Calculated properties

* dissociation of Zn(NCO)₂⁺ into Zn(NCO) and NCO⁺ in the gas phase: ωB97M-V//ωB97X-D3(BJ) (remark: not checked against measurements) ΔE of dissociation at 0 K 5.23 eV
* β-Si₃N₄(0001) with surface densities of 6.0 NH₂/nm² and 6.0 NH/nm², etch step (*N)2(*NH)SiF + CH2F2(g) → (*N)2SiF2 + *NH(CH2F) (CH2F2 breaking the Si-N back bond (to *NH)), 1.50 nm² cell: rev-vdW-DF2//r2SCAN+rVV10 (remark: r2SCAN+rVV10 missed its lab check on barriers) E(TS) − E(adsorbed state) 3.83 eV, apparent activation barrier relative to the separated reactants 3.58 eV, highest overall barrier between any state and a later state on the energy profile 3.83 eV
* monoclinic HfO₂(1̄11) hydroxylated to 2.3 bridged and 2.3 terminal OH groups/nm², surface Hf atom (bonded to 6 O, and to N of the adsorbate; 1.8 Å below the adsorbate-free surface's top heavy atom) beside the adsorbed product of the step O-Hf(NEtMe)3* → O-HfH(NEtMe)2* + MeN=CHMe (earlier: Hf(NEtMe)4 binds at O-H and loses NEtMe as HNEtMe), coverage 0.76 per nm²: PBEsol ΔSCF on r2SCAN+rVV10 geometries (remark: its lab check passed, but had no case like this; its calibration, in a metal, may not carry over; the product may have lower forms; less sure for a transition metal in a compound) Hf 4f7/2 core ionization energy (relative to the vacuum level of the surface with no adsorbate, calibrated using one experimental peak) 20.98 eV
* surface reaction Al(C₂H₅)₃Cl_ads → Al(C₂H₅)₂Cl_ads + C₂H₅_ads at the Al-terminated (001) surface of θ-CuAl₂: optB88-vdW//rev-vdW-DF2 (remark: the same calculation in rev-vdW-DF2 missed its lab check) activation energy from the adsorbed reactant 0.37 eV
* F-for-O substitution in amorphous Ga-Zn oxide with 1 Ga to every 1 Zn, at an O site originally bonded to Ga at 1.80 Å, Zn at 1.85 Å, Zn at 1.96 Å: DFT-HSE06 (remark: a learned potential made the glass; not checked against measurements; one site in one model; the ion has left its site, so it's more like an interstitial near a neutral vacancy; includes a lasting rearrangement of the glass) Ec − ε(1+/1−) -0.07 eV
* monoclinic HfO₂ (space group P21/c) with 12.5% Ce on the cation sublattice, the dopants stacked plane by plane in adjacent cation planes perpendicular to the c axis of the polar phase, stress-free, Hf28Ce4O64 cell: DFT (LDA) shortest edge length of the pseudo-cubic unit cell 5.101 Å, second-longest pseudocubic lattice parameter 5.195 Å, longest pseudocubic axis 5.256 Å
* conversion of the ring species cyclo[CH₂CH₂CH₂CH₂CH₂CH]* to cyclo[CH₂CH₂CH₂CH₂CHCH]* with release of H* onto Co(0001): RPBE//rev-vdW-DF2 (remark: not checked against measurements) reaction energy with each species adsorbed separately -0.13 eV
* surface reaction CH₃C(CH₃)O_ads → CH₃CCH₃_ads + O_ads on single-crystal W(110): harmonic transition-state theory on rev-vdW-DF2 (remark: this method missed its lab check on barriers) base-10 logarithm of the forward reaction rate constant in s⁻¹ at 200 °C 11.4, base-10 logarithm of the forward reaction rate constant in s⁻¹ at 300 °C 11.7, base-10 logarithm of the forward reaction rate constant in s⁻¹ at 400 °C 12.0, log10 of the reverse rate constant in s⁻¹ at 300 °C, per site at unit coverages 0.1, reactive sticking coefficient at 300 °C (log10) 0.0
* intermediate in the aqueous cleavage of the Si-O bond of Si(OH)2-O in the ring Si(OH)2O(Si(OH)2O)2 (a cluster model of strained SiO2) by HF2⁻, 3 further explicit waters, etchant at 1 mol/L, associative path; at this point: adduct: ωB97M-V/SMD//B3LYP-D4 Wiberg bond index of the Si–O bond to the leaving group 0.52, charge of the central Si in Knizia's intrinsic atomic orbital scheme 1.91 e, IAO charge on the leaving O -1.02 e, Si-F Wiberg bond order (new bond) 0.48
* VSi2 (P6222), free-standing 0.48 nm diameter [0001] nanowire, 9 atoms per repeat, as V3Si6, 300 K, current along the wire: RPBE on rescaled r2SCAN geometries (remark: not checked against measurements; partly reconstructed from the ideal cut; functionals differ widely on its moments) conductance in the ballistic limit 1.00 G₀, Sharvin conductance per unit area 0.427 ×10¹⁵ S/m², ratio of ballistic conductance per cross-sectional area to that of the bulk 1.03, (σ/τ)/(σ/τ)_bulk at equal constant τ 0.778, relative contribution of the majority spin channel to the total ballistic conductance 50 %
* one manganese atom on free-standing monolayer 1H-MoTe₂ with oxygen in place of one tellurium of the upper face, where it lands from above: r2SCAN+rVV10 (remark: this method missed its lab check) Δz from the sheet mid-plane (positive upward) 2.84 Å
* the aqueous cleavage of the In-O bond of In(OH)2(H2O)-OZn(OH)(H2O)2 (a cluster model of an oxide of In, Ga, Zn or Sn, such as IGZO or ITO) by acid hydrolysis with H3O⁺, 3 further explicit waters, etchant at 1 mol/L, hydrolysis: r2SCAN-D4/SMD//B3LYP-D4 (remark: this method missed its lab check; the change with temperature is unreliable; the metal has fewer neighbors than in many solids, so may react far more easily than its film; the metal may hold too few waters; ωB97M-V's barriers on metals are below measured ones; forms with a further bridge, which can be much lower, were left out) lg(k/s⁻¹) per bond from Eyring theory at 80 °C and c(etchant) = 1 mol/L 5.9, lg(k/s⁻¹) per bond from Eyring theory at 160 °C and c(etchant) = 1 mol/L 7.0